First-principles data

Crystal	Space group	Case	Theory	Result
Na₃CuSnSe₄	P2₁/c	-	r2SCAN+rVV10 shifted to the HSE06 gap	calculated offset of the absorption onset above the band gap 0.06 eV; direct optical absorption onset E_onset at 10 μm⁻¹ 2.40 eV; direct-transition absorption coefficient α(589 nm) 3.9 per μm; ideal solar cell efficiency η (thickness L = 0.5 μm, direct absorption) 25.1 %
Sc₂Ti₃Zn₂	R3m	-	r2SCAN	atomic volume 18 Å^3/atom
Mg₃In	Pmmm	-	r2SCAN	number of 5s electrons per indium atom in filled states 1.6; centroid of the occupied In 5s PDOS (EF = 0) -5.46 eV; number of 5p electrons per indium atom in filled states 3.3; centroid of the occupied In 5p PDOS (EF = 0) -2.74 eV
C12H18Br2N2O2	P-1	-	r2SCAN+rVV10	atomic volume 10 Å^3/atom
NiPt₃Si₄	P2₁/m	-	r2SCAN	stiffness coefficient c44 98.3 GPa; stiffness coefficient c55 112 GPa; stiffness coefficient c66 77.2 GPa; stiffness coefficient c15 -1.0 GPa; stiffness coefficient c25 -4.8 GPa; stiffness coefficient c35 -2.0 GPa
SrZnTi2O6	C2/c	-	r2SCAN	atomic volume 14 Å^3/atom
Pd₈Zn	I4/mmm	-	r2SCAN	electronic density of states at the Fermi level N(EF) 1.39 per eV per atom
Y₂Rh₄ZnGa₃	P4̄m2	-	r2SCAN	electronic density of states at the Fermi level N(EF) 0.44 per eV per atom
V₂O₃F₃	P1	-	r2SCAN+U	AFM–PM transition temperature TN 15 K; T_MFA 21 K; Curie–Weiss temperature -15 K; magnon bandwidth W 13 meV; maximum magnon velocity 5.5 km/s; min. magnon speed 2.2 km/s
Ca₃In₂Sb₄	Pnnm	recoil-free γ-ray resonance absorption by antimony-121	r2SCAN+rVV10	mean isomer shift δ with respect to InSb 0.64 mm/s
RbPTeO₅	P1̄	-	r2SCAN	electric field gradient Vzz at Te -60.4 ×10²¹ V/m²; EFG asymmetry parameter η at the Te site 0.23
Na₂BiScS₄	P2/m	-	HSE06	calculated Eg (direct) 2.87 eV; calculated SOC-corrected band gap 2.22 eV; calculated min. direct gap (incl. SOC) 2.31 eV